According to r2SCAN+rVV10, a slab cut parallel to the (0001) plane of MgTiO3 (magnesium titanate) (around 9 angstroms thick, outermost magnesium swapped out for tin) has a theoretical smallest direct gap of 3.355 eV.
At the RPBE+D3 level, a (111)-oriented surface of cubic LaB6 (lanthanum hexaboride) (Pm-3m, #221) (9.5 Å thick) shows a density of electronic states g(E) within roughly 0.2 eV on either side of the Fermi level of 0.085 states/eV per atom.
At the BLYP level, the (100) surface of monoclinic CoGe (C2/m) (5.8 Å film) shows a vacuum work function of 4.2 eV.
At the PBEsol level, Si9C (Imm2) shows a density of electronic states g(E) within roughly 0.2 eV on either side of the Fermi level of 0.040 states/eV per atom, a Hill-averaged shear modulus GH of 68.80 GPa and a Hill Young's modulus EH of 169.1 GPa.
At the PBEsol level, a (100)-oriented surface of monoclinic TiSiO4 (titanium orthosilicate) (C2/m, #12) (4.4 Å thick) shows an ionisation energy of 6.0 eV.
At the MACE-MPA-0 (machine-learned potential) level, V_P (q = 0) (site 1 of 3) in monoclinic In6NP5 (P2, #3) (24-atom simulation cell, with respect to the elemental phases) shows a formation energy of 1.8 eV.
According to AM05, a (11-20)-oriented trigonal PbGe surface (P3m1, #156) (3.9 Å thick) has a vacuum work function of 3.7 eV.
According to PBE+D3(BJ), a 2D slab of trigonal VSeTe (P-3m1, #164) (4 ML) has a maximum local spin moment of 0.831 μ_B.